Calculated properties

formula  symmetry  case  functional  remark  result
U2NiZnSn2  P-6m2  -  r2SCAN meta-GGA  -  magnetization M 1.0 μB/atom
Ir₂Sb₂TaY  Pmn2₁  -  HSE06 hybrid DFT  -  ρ 11.73 g/cm^3; average nearest-neighbor distance ⟨d_NN⟩ 2.628 angstrom; cell length a 4.472 angstrom; lattice parameter b 8.987 angstrom; c-axis length 6.326 angstrom; average distance from the Ta site to its 4 nearest neighbors 2.633 angstrom
HfMn2Cu  P4/mmm  -  RPA@PBEsol  doubtful: it includes the strain energy of another functional's geometry  ΔH_f 0.1 eV atom⁻¹
C₄TaTi₃  Pm3̄m  -  r2SCAN meta-GGA  -  B_0 285 GPa
MoSTe₃W  P3m1  -  rev-vdW-DF2  -  ΔH_f -0.3 eV atom⁻¹
CoCs₂O₆Rb  Fm3̄m  -  DFT-LDA  doubtful: the run may have ended in a false, metastable or unconverged electronic or spin state  magnetization M 0.1 μB/atom
Cd2HgZn2Te5  I-4m2  -  AM05  -  volume per atom 33 Å3/atom
F₂O₆P₂Ti  P3̄m1  -  SevenNet-0+D3(BJ) (machine-learned potential)  -  volume per atom 13 Å3/atom
Al₃As₂Ga₃P₄  P3m1  -  PBEsol+SOC  -  c13 40.33 GPa; c33 161.1 GPa; c44 40.67 GPa; Voigt-Reuss-Hill Poisson ratio ν_VRH 0.258; calculated Vickers hardness (empirical relation) 7.001 GPa; isotropic aggregate V_P 6.195 km s⁻¹
NbW  I4₁/amd  -  MS2  -  density of electronic states g(E) within roughly 0.4 eV on either side of the Fermi level 0.695 states/eV per atom
Mo₅N₃Nb  P3m1  -  r2SCAN meta-GGA  -  ρ 9.293 g/cm^3; average nearest-neighbor distance ⟨d_NN⟩ 2.147 angstrom; cell length a 2.892 angstrom; c-axis length 15.16 angstrom; average distance from the Nb site to its 3 nearest neighbors 2.195 angstrom
CdMgSe₃Zn  P6₃mc  at a pressure of 6 GPa  vdW-DF-cx  -  harmonic mean of the directional hole effective masses 0.354 m₀
Cl₂GeLa₂  R3̄m  under biaxial strain of +2.4% in the (0001) plane  r2SCAN+D3(BJ)  -  computed energy gap 0.7 eV
Ni₂Pb₃S₅  Cmmm  -  rev-vdW-DF2  -  volume per atom 21 Å3/atom
Sr2Ge3O8  C2/m  -  LAK  -  computed minimum direct band gap 4.019 eV
Ga₂SeSi  Cm  -  r2SCAN meta-GGA  -  total-energy difference E − E(ordered I4̄2d) 62.09 meV/atom
Ga₃SiSr₄  Pmm2  -  AM05  doubtful: it includes the strain energy of another functional's geometry  ΔH_f -0.4 eV atom⁻¹
Co₃Mo₃Ru  R3m  at a pressure of 8 GPa  DFT (PBEsol)  -  density of electronic states g(E) within roughly 0.2 eV on either side of the Fermi level 1.211 states/eV per atom; spin polarization around the Fermi energy -6.97 %; maximum spin magnetic moment on a single atom 0.784 Bohr magnetons
LiGa3  Cmmm  -  r2SCAN meta-GGA  -  ΔH_f -0.1 eV atom⁻¹
BiCuTe₂  I4̄2d  -  DFT-LDA  -  volume per atom 33 Å3/atom
As₂CoRe  P6₃/mmc  -  HSE12s  doubtful: it relaxed to a cell whose proportions differ from the given one's by over 8%  lowest zone-center optical phonon frequency (negative if imaginary) 83.73 cm^-1
Ni₄O₈Zn  R3̄m  -  CHGNet 0.3.0 (machine-learned potential)  without LO-TO splitting  top zone-centre optical mode 532 cm^-1
As₃CsMg₂Zn₂  Pmmm  -  r2SCAN meta-GGA  -  volume per atom 25 Å3/atom
alpha-O  C2/m  under biaxial strain of -1.5% in the (100) plane  rVV10  -  conduction-band effective mass 2.28 m₀